We ran LAK on r2SCAN geometries on an In atom (neighbours O at 2.03, 2.03, 2.09 and 2.41 Å; nearest metal In at 2.83 Å; 3.02 Å from the defect) at an O vacancy holding one H (charge 0; as H on metal; the missing O was bonded to 1 In, 1 Ga and 1 Zn; nearest metals Zn at 1.4 Å, Ga at 2.0 Å, In at 3.0 Å, In at 3.2 Å and Ga at 3.3 Å) in melt-quenched amorphous InGaZnO4 (quench rate 270 K/ps) (remark: a learned potential made the glass; it may ionize in a larger cell; this form is never the stable one in HSE06) and found that its s contribution to the local spin moment in the PAW sphere is 0.044 electrons, its l = 1 projected spin population in the atom's PAW augmentation sphere is 0.049 electrons and its local d spin magnetization in the PAW sphere is 0.012 electrons.